DFT results

At the r2SCAN + harmonic transition-state theory level, near-interface oxygen vacancy in a-HfO$_{2}$/a-SiO$_{2}$ (0.3 Å into the amorphous HfO2 from interface 1, total charge 0, reaction: the O vacancy + H2 → 2 H on its cations) (remark: one path at one site in one model; the H2 is bound to the site; only H's modes are counted; no tunnelling; not checked against measurements) shows a KIE (k$_{H}$/k$_{D}$) of the reverse reaction at 125 °C of 2.0 and a KIE (k$_{H}$/k$_{D}$) of the reverse reaction at 400 °C of 1.7.
At the transition-state theory with Eckart tunneling on ωB97M-V//ωB97X-D3(BJ) level, the gas-phase oxidative addition of H$_{2}$O to MoCl$_{4}$ to form MoH(OH)Cl$_{4}$ (remark: this method missed its lab check on rates; needs a change of spin, so may be far slower; may be far slower at low pressure) shows a common logarithm of the limiting high-pressure reaction probability per collision via the singlet route at 100 °C of -35.5, a common logarithm of the limiting high-pressure reaction probability per collision via the singlet route at 200 °C of -29.0, a common logarithm of the limiting high-pressure reaction probability per collision via the singlet route at 300 °C of -24.7 and a common logarithm of the limiting high-pressure reaction probability per collision via the singlet route at 400 °C of -21.6.
According to HSE06-D3(BJ)//r2SCAN+rVV10, the reaction Hf(NEtMe)4 → Hf(NEtMe)3* + NEtMe* (dissociative adsorption) on bare Si(100) with asymmetric dimers in a p(2×2) arrangement (A = 1.18 nm² per surface cell) (remark: r2SCAN+rVV10 missed its lab check on barriers; a higher saddle may lie on the way; a lower path may exist; crowded by its periodic images; other bonds change too; the saddle may be that of another motion) has a reverse barrier height E$_{b}$,rev of 1.42 eV.
According to HSE06-D3(BJ)//r2SCAN+rVV10, the reaction Bi (adatom) + Si (top layer) → Bi (top layer) + Si (adatom) (incorporation of an adatom) on clean Si(001)-2×1 at an in-plane strain of −1.5% (A = 2.29 nm² per surface cell) (remark: not checked against measurements) has a ΔE$_{inc}$ (negative if favourable) of -0.22 eV.
At the PBEsol on HSE06 geometries level, interstitial O next to interstitial O in β-Si3N4 in P63/m (charge -1, spin 1/2, about C1 symmetry, nucleus: N with 3 Si at 1.68 to 1.73 Å, 2.39 Å from the atom with the most spin) shows a ¹⁴N isotropic hyperfine coupling constant of 17.0 MHz, a dipolar hyperfine coupling T of ¹⁴N (A∥ = A$_{iso}$ + 2T) of 3.96 MHz, a quadrupolar coupling constant C$_{Q}$ for nitrogen-14 of -1.63 MHz and an atomic spin population (Voronoi partitioning) of 0.075 electrons.
At the r2SCAN+rVV10 level, Mo(CO)6 adsorbed on bare Ge(100), with buckled dimers (p(2×2)) (coverage 0.78 per nm², intact) (remark: this method missed its lab check; at best metastable, as a reacted form is lower in r2SCAN+rVV10) shows an electronic adsorption energy ΔE$_{ads}$, exothermic negative of -0.50 eV.
According to RPBE + dilute-defect thermodynamics, Ca vacancy in Al2Ca in Fd-3m (remark: not checked against measurements) has an effective defect formation energy in the stoichiometric compound at low temperature of 1.34 eV.
According to r2SCAN+rVV10 on rescaled PBEsol geometries, the A-type step on the (111) surface of NiSi$_{2}$ (CaF2-type, unreconstructed vicinal (223), 15.4 Å wide terraces terminated by a complete Si-Ni-Si trilayer, stoichiometric monolayer-high step, lowest-energy edge (PBEsol, midpoint of the chemical potential range), least coordinated atom Si (CN = 5)) (remark: such dipoles came out smaller than the few measured ones) has a step dipole per period along the edge (positive values lower the work function) of -0.327 D.
According to hybrid DFT (HSE06), V_O with added S near the a-Al$_{2}$O$_{3}$/a-InGaZn$_{4}$O$_{7}$ interface (0.2 Å deep in a-Al$_{2}$O$_{3}$, measured from interface 1) (remark: one site in one model; one charge is only metastable; the glass itself may hold the carrier; includes a wider rearrangement of the stack; this method missed its lab check) has a Fermi level above the amorphous InGaZn$_{4}$O$_{7}$ VBM at which charge states +3 and +2 have equal formation energy of 0.08 eV.
At the HSE06-D3(BJ)//r2SCAN+rVV10 level, the reaction SiH3* + H* → SiH2* + H2(g) (elimination from an adsorbed fragment; the group's H leaves with the other site's H, and its Si atom bonds to that site) at an atom of a step's edge and a top atom bonded to it (Si-SiH3 and C-H) on otherwise H-terminated 4H-SiC(000-1) with bilayer steps (A = 2.62 nm² per surface cell) (remark: not checked against measurements) shows an E$_{rxn}$ to fully separated products of 2.18 eV, a reaction energy, final state = products on the surface before desorption of 2.11 eV and a product desorption energy of 0.08 eV.
According to r2SCAN+rVV10//rev-vdW-DF2, scission of chemisorbed CH$_{3}$C(CH$_{2}$)CH$_{3}$ into adsorbed CH$_{3}$C(CH$_{2}$)CH$_{2}$ and adsorbed H on CsCl-type RuSi(110) with Ru/Si termination (remark: the same calculation in rev-vdW-DF2 missed its lab check) has an energy barrier for the surface reaction from the adsorbed initial state of 0.88 eV and a transition-state energy referenced to the vapor-phase reactant of -0.07 eV.
At the harmonic transition-state theory on optB88-vdW//rev-vdW-DF2 level, the reaction cyclo[CH(SiCl3)CHCHCHCH]* → (Cp)* + SiCl3* on Si-terminated TiSi(210) (axes b < c < a) (remark: the same calculation in rev-vdW-DF2 missed its lab check on barriers) shows a log10 of the forward rate constant in s⁻¹ at 200 °C of 4.7, a log10 of the forward rate constant in s⁻¹ at 300 °C of 6.0, a log10 of the forward rate constant in s⁻¹ at 400 °C of 6.9, a log₁₀(k_−1/s⁻¹), reverse step, per site with θ = 1 for each reacting adsorbate, T = 300 °C of -8.4 and a log10 of the reactive sticking probability at 300 °C of -2.0.